Crystal & Space group & Case & Theory & Result \\
\hline
TlFeF₃ & Cmmm & - & r²SCAN+U & crystallographic density Dx 7.21 g/cc; energy above the convex hull of competing phases -18 meV/atom \\
double perovskite strontium aluminum niobate & - & - & DFT-r2SCAN & calculated smallest valence-to-conduction band separation at the same k-point 3.50 eV \\
BaAgZn & P63/mmc & (11-24) surface & DFT-r2SCAN & work function 2.6 eV \\
NbMo₄ & C2/m & - & G0W0@r²SCAN & G0W0 quasiparticle lifetime of electrons 2 eV above the Fermi level 14.6 fs; inelastic mean free path (IMFP) of 2 eV electrons from G₀W₀ 6.0 nm; inelastic mean free path (IMFP) of 5 eV electrons from G₀W₀ 1.3 nm; hot-hole lifetime at 2 eV (G0W0) 10.9 fs; hole IMFP at 2 eV (G0W0) 4.6 nm \\
BaAs₂O₆ & P3̄1m & - & PBEsol, with the gap widened to HSE06's & ε∞ (scissor-corrected to the HSE06 gap) 3.1; ε_static (Eg widened to the HSE06 value) 10.8 \\
CuGePS & R3m & (01-12) surface & DFT-r2SCAN & surface formation energy 0.7 J/m² \\
trigonal Te & P3121 & - & strained cells' stresses (r²SCAN+rVV10) & longitudinal elastic constant supplied to AMSET 46 GPa \\
Ga₂SiS & I4̄2d & - & strained cells' levels (r²SCAN, without spin-orbit coupling) & deformation potential constant E1 for electrons 2.8 eV \\